With r²SCAN+rVV10, we obtain for BaLa5Te8 (I-4) a mean Bader basin volume (Ba) of 26.2 Å³, a mean Bader basin volume (La) of 23.6 Å³ and a mean Bader basin volume (Te) of 40.1 Å³. With r2SCAN, we obtain for Zr2Fe2Rh2GaAl (P-4m2) a mean Bader basin volume (Zr) of 12.9 Å³, a mean Bader basin volume (Fe) of 14.8 Å³, a mean Bader basin volume (Rh) of 21.4 Å³, a mean Bader basin volume (Ga) of 15.0 Å³ and a mean Bader basin volume (Al) of 8.7 Å³. With r2SCAN, we obtain for In7Ga3 (P-1) a mean Bader basin volume (In) of 25.8 Å³ and a mean Bader basin volume (Ga) of 22.0 Å³. With r2SCAN, we obtain for U4RhGa12 (Im-3m) a mean Bader basin volume (U) of 21.4 Å³, a mean Bader basin volume (Rh) of 19.8 Å³ and a mean Bader basin volume (Ga) of 17.6 Å³. With r2SCAN, we obtain for Sr2MgF6 (P2_1/c) a mean Bader basin volume (Sr) of 16.6 Å³, a mean Bader basin volume (Mg) of 4.3 Å³ and a mean Bader basin volume (F) of 15.8 Å³. Calculations on Co(BrO4)2·6H2O (P-3m1) with r²SCAN+rVV10 yield a mean Bader basin volume (Co) of 9.1 Å³, a mean Bader basin volume (H) of 1.9 Å³, a mean Bader basin volume (Br) of 9.5 Å³ and a mean Bader basin volume (O) of 16.4 Å³. With r2SCAN, we obtain for CaNiPt (Imma) a mean Bader basin volume (Ca) of 12.5 Å³, a mean Bader basin volume (Ni) of 15.0 Å³ and a mean Bader basin volume (Pt) of 22.9 Å³. Calculations on MgZr2Al (P4/mmm) with r2SCAN yield a mean Bader basin volume (Mg) of 9.7 Å³, a mean Bader basin volume (Zr) of 26.5 Å³ and a mean Bader basin volume (Al) of 20.3 Å³.